U3Ir3Zn3H2 (P-62m); r²SCAN (remark: the magnetic order is undecided); largest site-resolved magnetic moment 1.77 μ_B; saturation magnetization 0.00 T; absolute DOS spin polarization at EF 0.0 %; lowest energy among non-FM spin configurations, referenced to FM -0.3 meV per magnetic atom